Simulation summary

| Crystal | Symmetry | Theory | Result |
|---|---|---|---|
| BeHgS2 | Cm, No. 8 | DFT-r2SCAN | directional harmonic mean hole mass ⟨1/mh*⟩⁻¹ 0.439 m_0 |
| CuLaSi2 | R-3m, No. 166 | PET-OMAD-S (machine-learned potential) | lowest zone-centre optic mode frequency (negative when imaginary) 75.31 cm⁻¹ |